Formula & Symmetry & Case & Theory & Remark & Hole mobility calculated with full matrix elements [cm²/(V s)] \\
\hline
monoclinic Ag₂CO₃ & - & - & full matrix elements in PBEsol, on HSE06's bands & not converged & 8 \\
triclinic ordered Na₀.₅Li₀.₅AsS₂ & P1, no. 1 & - & full matrix elements in PBEsol, on HSE06's bands & - & 18 \\
calcite-type InBO₃ & - & - & full matrix elements in PBEsol, on HSE06's bands & not converged & 5.9 \\
CdGaAsS & R3m & - & full matrix elements in PBEsol, on HSE06's bands & - & 320 \\
ilmenite CdSnO₃ & - & carriers: holes & full matrix elements in PBEsol, on HSE06's bands & - & 2 \\
orthorhombic MgCd₂S₃ & Cmc2₁, no. 36 & - & full matrix elements in PBEsol, on HSE06's bands & - & 18 \\
CdGeO₃ ilmenite & R-3, no. 148 & - & full matrix elements in PBEsol, on HSE06's bands & - & 3 \\
cubic Cd₃BeTe₄ & P-43m, no. 215 & - & full matrix elements in PBEsol, on HSE06's bands & - & 71 \\